1. SiSn (space group Cm), -0.75% uniaxial strain along [010]: r2SCAN volume per atom 26.7 Å^3/atom